DFT results

Calculations on N incorporated on the O sublattice (N_{O}) in F5 Fr2 O1 V1 in I4mm (1/4 substitution) with HSE06+SOC (remark: doubtful) yield a calculated largest energy gap near the Fermi level of 2.098 eV. With PET-MAD-S 1.6 (machine-learned potential), we obtain for the (0001) surface plane of Cs1 Mo3 S3 in P6_3/m (t_film = 8.8 Å) a surface energy σ of 0.92 J/m2.